Computed values

a (001)-oriented Zr4ZnGa3 surface (Pmm2, #25) was studied in the study of adsorption in HSE06+D4 (starting from r2SCAN's structures) (remark: on one of two sides that nearly tie), where its H* adsorption energy ΔE_ads (hybrid DFT, HSE06+D4) equals -0.79 eV and its difference in adsorption energies ΔE_ads(H) − ΔE_ads(N) from D4-corrected HSE06 equals 1.30 eV.

Li at an interstitial site in BeZnGe2As4 (I-42m, #121) was studied in the study of a defect (r2SCAN, against HSE06's band edges), where its E_f(defect) at EF = (EV + EC)/2 for the most favorable chemical potentials equals 0.36 eV and its formation energy of the interstitial with the Fermi level at midgap, referenced to the pure element equals -0.72 eV.

Within DFT-r2SCAN, He at an interstitial site in Sc3MnC3 (Cmcm, #63) (remark: in a cell of 14 atoms) is found to have a He–host binding energy for a single guest atom of -1.42 eV and a ΔV on adding one He atom of 4.0 Å³.

a (010)-oriented La2W19O57 surface (P-1, #2) was studied in DFT-r2SCAN, where its specific surface energy equals 1.1 J/m^2.

Within DFT-HSE06, Ag2ZrTeO6 (R3, #146) is found to have a calculated energy band gap of 2.6 eV.

Within r2SCAN+rVV10, Sr2HgSe3 (Cc, #9) is found to have a crystallographic density Dx of 5.88 g/cc, an energy above the lowest-energy combination of other phases of 110 meV atom⁻¹ and an E_coh of 3.69 eV/atom.

Ti2GeO6 (P321) (no spin) was studied in DFT-r2SCAN, where its formation energy per atom equals -2.8 eV/atom.

A neutral vacant Sr site in Sr8As5Br (I-4, #82) was studied in r2SCAN+rVV10, where its total magnetic moment difference (cell with one vacancy minus perfect cell) equals 1.09 μ_B.